Task: estimate the rev-vdW-DF2 result for NH2NH adsorbed on Rh(111) precovered with 1.3 hfac per nm² (1.57 nm² cell, hfac: hexafluoroacetylacetonate) (remark: this method missed its lab check on clean surfaces; the clean surface's cell may differ in width).
Answer: adsorption energy penalty vs. the clean surface (positive = weaker binding) -0.33 eV

Q: What does RPBE//rev-vdW-DF2 give for atomic H adsorbed on Ir(211) precovered with 2.2 (EtCp) per nm² (1.82 nm² cell) (remark: the same calculation in rev-vdW-DF2 missed its lab check on clean surfaces; the clean surface's cell may differ in width)?
A: The adsorption energy penalty vs. the clean surface (positive = weaker binding) is 0.18 eV.

Task: estimate the r²SCAN+rVV10//rev-vdW-DF2 result for H2 on Ru(10-15) with preadsorbed ethylbenzene (2.4 molecules/nm²) (1.69 nm² cell, PhEt: ethylbenzene) (remark: the same calculation in rev-vdW-DF2 missed its lab check on clean surfaces; an adsorbed state may be short-lived; it may split as it lands; the clean surface's cell may differ in width; it binds differently on the clean surface).
Answer: adsorption energy penalty vs. the clean surface (positive = weaker binding) 0.69 eV

Task: estimate the RPBE//rev-vdW-DF2 result for SiH3SiH2SiH2(ads) on (Co,Si)-terminated CoSi(100) with CO(ads) already present at 3.4 nm⁻² (surface cell area 1.17 nm²) (remark: the same calculation in rev-vdW-DF2 missed its lab check on clean surfaces; an adsorbate has partly split; an adsorbed state may be short-lived).
Answer: adsorption energy penalty vs. the clean surface (positive = weaker binding) 0.79 eV

Task: estimate the rev-vdW-DF2 result for adsorbed SiH3SiH2 on Mo(110) (cyclopentadienyl precoverage 2.3 nm⁻²) (surface cell area 1.75 nm²) (remark: this method missed its lab check on clean surfaces; an adsorbate has partly split; an adsorbed state may be short-lived; the clean surface's cell may differ in width).
Answer: adsorption energy penalty vs. the clean surface (positive = weaker binding) -1.38 eV

Task: estimate the optB88-vdW//rev-vdW-DF2 result for Mo((CH3)3CN)2(N(CH3)2)2 adsorbed on Si-terminated tetragonal MoSi2(112) precovered with 4.8 CH3 per nm² (surface cell area 1.65 nm²) (remark: the same calculation in rev-vdW-DF2 missed its lab check on clean surfaces; it binds differently on the clean surface).
Answer: adsorption energy penalty vs. the clean surface (positive = weaker binding) 2.39 eV